DFT results

[r2SCAN+rVV10] vacuum-separated Hf0.5Zr0.5O2 (001) slab containing 6 cation planes and constructed from the tetragonal structure (space group P42/nmc), indexed on a 3.6 × 3.6 × 5.2 Å cell, Hf and Zr in alternate planes, with 2 HF taken up on each face per 26 Å² cell (remark: not checked against measurements; it may have no barrier to the lower form; only metastable): mean bond length of F bound to 3 cations (inside the film) = 2.26 Å, mean Bader charge of F bound to 3 cations (inside the film) = -0.81 e
[r2SCAN+rVV10] a free-standing (-111) film of 3 cation layers cut from monoclinic (P21/c) ZrO2, with 4 × (O replaced by 2 F) on each face per 44 Å² cell (remark: not checked against measurements): mean bond length of F bound to 3 cations (inside the film) = 2.32 Å, mean Bader charge of F bound to 3 cations (inside the film) = -0.81 e